Simulation summary

When Ca2SeTe (R3m, No. 160) is calculated with DFT (r2SCAN), the E_f is -1.81 eV atom⁻¹. When ReCoP (Pnma, No. 62) is calculated with PET-OMat-S (machine-learned potential), the E_f is -0.36 eV atom⁻¹.